crystal  space group  functional  Gd spin magnetic moment ms [μB]
C-type gadolinium sesquioxide  -  r²SCAN0  6.90
monoclinic K3GdF6  P21/c  r²SCAN+D4  6.83